Computed values

Formula, System, Functional, Remark, C_Q(¹⁷O) [MHz], Quadrupole asymmetry parameter η
low-density amorphous InGaZnO4 (4.75 g/cm³), "O atom (bonded to 1 In and 2 Ga; 2.99 Å from the defect) at interstitial H (charge +1; as a hydroxyl; nearest metals Ga at 2.4 Å, Zn at 2.6 Å, Ga at 3.2 Å, In at 3.2 Å and Ga at 3.4 Å)", r2SCAN, such values missed their lab check; a learned potential made the glass; includes a lasting rearrangement of the glass, 3.59, 0.43